{"compound": "LiPbGe", "space_group": "P63/mmc", "method": "MACE-MPA-0 (machine-learned potential)", "heat of formation [eV atom⁻¹]": -0.04}